First-principles data

Crystal & Functional & Remark & Mean Z*_Al [e] & Mean Z*_O [e] & Mean Z*_Si [e] \\
\hline
amorphous 75.8SiO₂–24.2Al₂O₃ (mol%) & r2SCAN+rVV10 & a learned potential made the glass & 2.67 & -1.64 & 3.15 \\